CdZn3Se4 (I-42m) was studied in WC (remark: doubtful: it includes the strain energy of another functional's geometry), where its ΔHf equals -0.63 eV per atom.
Within GGA-PBEsol, Sc2Fe17 (R-3m) is found to have a ΔHf of -0.02 eV per atom.
NaGaSbH (P63mc) was studied in r²SCAN, where its ΔHf equals -0.33 eV per atom.
Ti3S2Te4 (P3m1) was studied in RPA@r2SCAN, where its ΔHf equals -1.01 eV per atom.